[DFT (r2SCAN)] amorphous 4:2:3 indium-gallium-zinc oxide, Zn atom (bonded to 4 O; 3.46 Å from the defect) at an O vacancy (charge 0; the missing O was bonded to 2 In, 1 Ga and 1 Zn; nearest metals In at 1.7 Å, Zn at 1.9 Å, In at 2.5 Å, Ga at 2.6 Å and Zn at 3.5 Å) (remark: not checked against measurements; a learned potential made the glass; it may ionize in a larger cell; with the core hole its sign may differ): initial-state chemical shift of the Zn 1s binding energy from its mean in the defect-free film = 0.39 eV, ΔEB(Zn 1s, initial state) with respect to the same site in the defect-free cell = 0.03 eV
[optB88-vdW//r2SCAN+rVV10] amorphous MoO3 with 4.1 OH per nm² (a model of molybdenum's native oxide), reaction O-H* + Hf(NMe2)4 → O-Hf(NMe2)3* + HNMe2 (Hf(NMe2)4 = tetrakis(dimethylamido)hafnium) at a full inhibitor layer of ethanol (bound by EtOH + OH* → C2H5O* + H2O; 3.4 per nm²), 1.46 nm² cell (remark: not checked against measurements; may be too low, as electrons probably enter the slab's coarsely sampled conduction band; one patch of a glass that a learned potential made): overall energy change of reaction from isolated reactants to isolated products = -1.75 eV
[r2SCAN+rVV10//rev-vdW-DF2] surface reaction BBB* → B2* + B* on the Al-terminated γ-TiAl(110) surface (remark: not checked against measurements; the slab's lower magnetic state isn't used): ΔEr (each adsorbed species calculated separately) = 0.88 eV
[rev-vdW-DF2] Si_Mo in free-standing monolayer 2H-MoS2 (remark: such values missed their lab check): transition level ε(+/0) measured from the VBM = -0.04 eV, transition level ε(+/0) measured down from the CBM = 1.77 eV, absolute (+1/0) transition level (vacuum level = 0) = -6.20 eV, transition level ε(0/−) measured from the VBM = 0.95 eV, transition level ε(0/−) measured down from the CBM = 0.78 eV, absolute (0/-1) transition level (vacuum level = 0) = -5.21 eV
[r2SCAN+rVV10] (10-10)-cut slab of B4 (wurtzite, P63mc) GaN with 6 cationic layers and vacuum on both sides, 2×1 cell, with 1 H2O taken up on each face per 33 Å² cell (remark: not checked against measurements): avg. cation Bader charge, cation layer no. 1 from surface, avg. of both faces = 1.65 e, avg. cation Bader charge, cation layer no. 2 from surface, avg. of both faces = 1.62 e, avg. cation Bader charge, cation layer no. 3 from surface, avg. of both faces = 1.62 e
[PBE0-D3(BJ)] gas-phase reaction MoF2(OH)3 → MoF(OH)3 + F: bond dissociation enthalpy (BDE) at 298 K = 425.7 kJ mol⁻¹, reaction entropy change at 298 K, 1 bar = 144 J/(mol K)
[r2SCAN+rVV10] antiparallel bilayer of HfSe2 on ZrSe2 with its upper layer shifted 7/12 of the cell's long diagonal from AbC CbA stacking, sites lettered from the bottom, anions in capitals, strained to a common lattice, AbC AcB is at 1/3 (remark: not checked against measurements): total energy minus that of the AbC AcB-stacked structure = 9.17 meV per unit cell, vertical distance between the nearest atomic planes of adjacent layers = 3.231 Å, out-of-plane potential difference (top minus bottom, in vacuum) = -14.9 mV
[LAK on r2SCAN geometries] amorphous 2:1:1 indium-gallium-zinc oxide, O atom (bonded to 1 In, 1 Ga and 1 Zn at 1.82 to 2.06 Å), defect-free, quenched sample 7 (remark: such values missed their lab check; a learned potential made the glass): C_Q(¹⁷O) = 4.96 MHz
[transition-state theory on optB88-vdW//r2SCAN+rVV10 (no better than guessing on published processes)] Ru(0001) (bare) vs. AlN(0001) (top Al sites: 3/4 NH2, 1/4 NH3), initial uptake of (1,3-cyclohexadiene)(p-cymene)ruthenium with no inhibitor, precursor at 10 Pa (remark: r2SCAN+rVV10 missed its lab check on sticking probabilities; first steps on ideal surfaces, not a film's selectivity; the limits are for a further step that takes 1 s or no time; this approach missed its lab check on selectivity; uptake on AlN is rough; uptake on Ru(0001) may be too high): lower estimate of log10 of the relative uptake rate, Ru(0001) vs. AlN, at T = 150 °C = 18.7, lower estimate of log10 of the relative uptake rate, Ru(0001) vs. AlN, at T = 250 °C = 16.3, lower estimate of log10 of the relative uptake rate, Ru(0001) vs. AlN, at T = 350 °C = 14.6, upper bound for the uptake rate on Ru(0001) relative to that on AlN, as log10, at 150 °C = 22.2, upper bound for the uptake rate on Ru(0001) relative to that on AlN, as log10, at 250 °C = 21.6, upper bound for the uptake rate on Ru(0001) relative to that on AlN, as log10, at 350 °C = 19.6
[HSE06 on r2SCAN geometries] InGaZnO4 (amorphous, low density, 5.24 g/cm³), O atom (bonded to 2 Ga and 2 Zn; 3.37 Å from the defect) at interstitial H (charge -1; as a hydroxyl; nearest metals Zn at 2.4 Å, Zn at 2.4 Å, Ga at 2.7 Å, In at 3.0 Å and Zn at 3.4 Å) (remark: such values missed their lab check; a learned potential made the glass; metals trap two of the electrons, and in HSE06 such forms are almost never as stable as charge +1; includes a lasting rearrangement of the glass): C_Q(¹⁷O) = -3.11 MHz
[rev-vdW-DF2] the reaction N2H4* → 2 NH2* on Rh(111) precovered with 1.9 acac per nm², 1.57 nm² cell, acac: acetylacetonate (remark: not checked against measurements): ΔEr (each adsorbed species calculated separately) = -0.87 eV
[scalar-relativistic LDA] Na–Mn pair (neutral atoms, isolated), lowest electronic state found, relative to the separate atoms (remark: not checked against measurements): interaction potential at an internuclear distance of 0.45 Å = 771.1 eV, interaction potential at an internuclear distance of 0.5 Å = 556.9 eV, interaction potential at an internuclear distance of 0.6 Å = 313.7 eV, interaction potential at an internuclear distance of 0.7 Å = 193.2 eV, interaction potential at an internuclear distance of 0.8 Å = 125.3 eV, interaction potential at an internuclear distance of 0.9 Å = 81.42 eV
[r2SCAN+rVV10] polar orthorhombic ZrO2 with Si substituting for 6.25% of the cations, stress-free, one quasi-random Zr30Si2O64 cell, single domain, axis 1 the long one and 3 along the polarization as counted from fluorite (remark: not checked against measurements): film piezoelectric modulus d33,f under substrate clamping, along c = -4.56 pm/V
[r2SCAN ΔSCF on r2SCAN+rVV10 geometries] α-cristobalite SiO2(101) with 4.9 Si-H per nm², surface Si atom (bonded to H and 3 O; level with the surface's top heavy atom; one of 4 alike) (remark: its lab check passed, but had no case like this): Si 2p3/2 BE (vs. E_vac, one-point calibration to experiment) = 108.00 eV, silicon 2p3/2 core-electron binding energy shift (ΔCEBE) from the same level in the substrate = -0.37 eV, Si 2p3/2 CLS in the initial-state approximation, relative to the substrate peak = -0.43 eV, screening component of the substrate-referenced silicon 2p3/2 binding-energy shift = 0.06 eV
[r2SCAN+rVV10//rev-vdW-DF2] SiF3N(CH3)2/Mo3Si(110) (Si-terminated) (remark: the same calculation in rev-vdW-DF2 missed its lab check on binding energies): adsorption free energy in the harmonic approximation at 200 °C and 10 Pa = 0.63 eV, adsorption free energy in the harmonic approximation at 300 °C and 10 Pa = 0.90 eV, adsorption free energy in the harmonic approximation at 400 °C and 10 Pa = 1.16 eV
[transition-state theory on HSE06-D3(BJ)//r2SCAN+rVV10] amorphous HfO2 surface with an OH density of 6.7 nm⁻², reaction O-H* + HfCp(NMe2)3 → O-Hf(C5H5)(NMe2)2* + HNMe2 (HfCp(NMe2)3 = (cyclopentadienyl)tris(dimethylamido)hafnium) at a full inhibitor layer of bis(dimethylamino)dimethylsilane (bound by SiMe2(NMe2)2 + H* → SiC4H12N* + C2H7N; 1.7 per nm²), 1.19 nm² cell, gas at 10 Pa (remark: not checked against measurements; a product has no bond to the surface, and might desorb; a surface atom is drawn up, over an unknown barrier; one patch of a glass that a learned potential made; with estimated vibrations): log10 of the site-normalized net reaction rate in s⁻¹ at 150 °C, with competing channels neglected = -20.5, log10 of the site-normalized net reaction rate in s⁻¹ at 250 °C, with competing channels neglected = -17.9, log10 of the site-normalized net reaction rate in s⁻¹ at 350 °C, with competing channels neglected = -16.2